Calculated properties

α-cristobalite SiO2(101) with 4.9 single silanols per nm², band of the bend of OH bonded to Si (mixed with the Si-O stretch of OH bonded to Si; motion of the slab's own bonds; the highest in wavenumber of 3 such; one mode per cell) at the reacting site after the step Ta-O-H* + HfCl4 → Ta-O-HfCl3* + HCl (earlier: TaCl5 binds at O-H and loses Cl as HCl, then H2O replaces the grafted group's Cl with OH, releasing HCl (four times)), 1.6 nm² cell; DFT-PBEsol (remark: such values missed their lab check in r2SCAN+rVV10; the product may have lower forms); harmonic wavenumber: 1008 cm-1